| Crystal | Space group | Case | Method | Remark | Result |
|---|---|---|---|---|---|
| half-Heusler PdZrGe(110) slab | - | 10.8 Å film | LAK | doubtful: it includes the strain energy of another functional's geometry | surface energy per unit area 1.80 J/m² |
| Zr2InAl | P4/mmm | (110) surface, 4.3 Å film | GGA-PBEsol | - | DOS near E$_F$ (about ±0.2 eV) 1.919 states/eV per atom |
| orthorhombic Al$_3$TaTi$_2$(010) slab | Cmmm | 17.8 Å film | MS-B86bl | - | calculated band gap 0.00 eV |
| trigonal MoNbCr$_2$N$_4$ | P3m1 | neutral Cr vacancy defect (Vac$_{\mathrm{Cr}}$) (site 2 of 2), 32-atom cell | GGA-PBEsol | - | DOS near E$_F$ (about ±0.4 eV) 0.460 states/eV per atom; spin polarisation in the vicinity of the Fermi level -5.11 %; cell spin magnetic moment 2.261 μB; largest local spin magnetic moment μ$_{spin}$ 0.669 μB |
| Ni2CuIn | I4/mmm | (100) surface, 3.8 Å film | MS1 | - | electron work function 4.46 eV |
| trigonal PtSnS$_2$Te$_2$ | P3m1 | - | HSE06+D3(BJ) | - | formation enthalpy -0.48 eV/atom |
| rhombohedral Al$_2$ZnPd$_4$La | R$\bar{3}$m | neutral Zn-on-Al antisite (Zn$_{\mathrm{Al}}$), 32-atom cell | GGA-PBEsol | - | DOS near E$_F$ (about ±0.4 eV) 0.469 states/eV per atom |
| ZrTi3Ge2 | I4mm | (100) surface, 7.4 Å film | GGA-PBEsol | - | calculated band gap 0.00 eV |
| rhombohedral ZrMgO$_3$(11$\bar{2}$0) slab | R$\bar{3}$ | 10.7 Å film | HSE | - | calculated minimum direct band gap 5.126 eV |
| trigonal AsP | P3m1 | nanosheet, 2 layers | HSE06+D3(BJ) | doubtful | valence band maximum below the vacuum level 6.19 eV |
| tetragonal AlNi$_7$ | I4/mmm | - | EAM (force field) | - | volume per atom 11.0 A^3/atom |
| Zr3AlN | Cmcm | - | r²SCAN+SOC | - | DOS near E$_F$ (about ±0.2 eV) 0.526 states/eV per atom |
| monoclinic ZrBrCl | P2$_1$/m | - | HSE03 | - | calculated minimum direct band gap 0.725 eV; hole conductivity effective mass (directional harmonic mean) 0.910 m_0 |
| tetragonal Pt$_4$Mo | I4/m | - | r²SCAN | - | volume per atom 15.2 A^3/atom |
| tetragonal AlGa$_2$InP$_4$ | P$\bar{4}$2m | - | WC | - | calculated band gap 1.29 eV |
| AuCu2SbS4 | I-42m | Mg substituting for Au, 1 in 4 | GGA-PBEsol | - | DOS near E$_F$ (about ±0.4 eV) 0.339 states/eV per atom |